At the r2SCAN meta-GGA level, Eu3N2Cl (P63/mmc, #194) shows a magnetization M of 3.33 μB per atom.

At the r2SCAN meta-GGA level, PdAu2Ge4 (P2/m) shows an average Bader volume of Pd of 19.1 Å³, an average Bader volume of Au of 23.8 Å³ and an average Bader volume of Ge of 17.9 Å³.

At the r2SCAN meta-GGA level, ScPt2Zn (I4/mmm, #139) shows a ρλ along the worst axis of 30.5 ×10⁻¹⁶ Ω m².

According to r2SCAN+rVV10, Sr2ZnAs (Amm2) has a principal EFG component Vzz at the Zn site of 2.28 ×10²¹ V/m², an electric field gradient asymmetry η at the zinc nucleus of 0.32, a Zn NQCC (absolute value) of 6.74 MHz, a highest Zn NQR frequency of 1.98 MHz, a principal EFG component Vzz at the As site of -7.93 ×10²¹ V/m² and an electric field gradient asymmetry η at the arsenic nucleus of 0.42.